Simulation summary

crystal; system; functional; remark; work function of the unfunctionalized surface [eV]
bare Al(111); ordered monolayer of the thiol C11H24S (R-SH → RS* + ½ H2, R = undecyl), 4.84 molecules per nm², 1 per cell; BEEF-vdW on rev-vdW-DF2 geometries; not checked against measurements; 4.32